Simulation summary

PBEsol ΔSCF on r2SCAN+rVV10 geometries predicts that a surface Hf atom (bonded to 3 O and 3 F; 2.7 Å below the adsorbate-free surface's top heavy atom) beside intact adsorbed H2O2 on amorphous HfO2 surface at a coverage of 6.7 F atoms per nm² (coverage 0.84 × 10¹⁴ cm⁻²) (remark: its lab check passed, but had no case like this; one small patch, and a learned potential made the glass; the surface is metastable, as it has a lower form; a bond of the surface opens; less sure for a transition metal in a compound) has a Hf 4f7/2 relative binding energy (substrate line set to zero) of 0.83 eV.